Crystal	Case	Method	Remark	Result
elementary step Ir(C₂H₅)(CO)₃* + * → Ir(CO)₃* + C₂H₅* on Ir(111)	-	r²SCAN+rVV10//rev-vdW-DF2	the same calculation in rev-vdW-DF2 missed its lab check; a ligand is bound by another atom than usual	activation energy from the adsorbed reactant 1.10 eV
reaction Al(C2H5)2(Cp)* → Al(C2H5)2* + (Cp)* on Al-terminated RuAl(100)	-	rev-vdW-DF2	this method missed its lab check; an adsorbate's ring lies on the surface, and has nearly left its metal	activation energy from the adsorbed reactant 0.43 eV
the reaction CH3CH2I* → CH3CHI* + H* on Ru(0001) precovered with 1.3 dmbd per nm²	1.59 nm² cell, dmbd: 2,3-dimethylbutadiene	RPBE//rev-vdW-DF2	only an estimate, as no saddle converged; further bonds break past the saddle; the top lies below the separated reactants or products	activation energy from the adsorbed reactant 1.10 eV; reverse activation energy relative to the separately adsorbed products -0.57 eV
reaction Ni(Me-amd)* → Ni(CH3NC(CH3)NCH2)* + H* on Al-terminated NiAl(100)	Me-amd: N,N'-dimethylacetamidinate	r²SCAN+rVV10//rev-vdW-DF2	the same calculation in rev-vdW-DF2 missed its lab check; the barrier may be too low, as DFT didn't follow the whole path	activation energy from the adsorbed reactant 0.50 eV
the reaction Rh(hfac)(CO)2* → Rh(hfac)(CO)* + CO* on Rh(111) precovered with 10.2 Si per nm²	1.57 nm² cell, hfac: hexafluoroacetylacetonate	optB88-vdW//rev-vdW-DF2	the same calculation in rev-vdW-DF2 missed its lab check on clean surfaces' barriers; the surface itself rearranges; the barrier may be too high, as the path starts above the reactants' lowest state	activation energy from the adsorbed reactant 1.24 eV
elementary step CH₃CH₂I* → CH₃CHI* + H* on CH₂CHCH₂-covered Mo(110) with 2.7 preadsorbed CH₂CHCH₂ per nm²	simulation cell of 1.12 nm² in the surface plane	r²SCAN+rVV10//rev-vdW-DF2	the same calculation in rev-vdW-DF2 missed its lab check on clean surfaces' barriers; the barrier may be too high, as the path starts above the reactants' lowest state; a reactant or product has no intact minimum; further bonds break past the saddle	activation energy from the adsorbed reactant 0.86 eV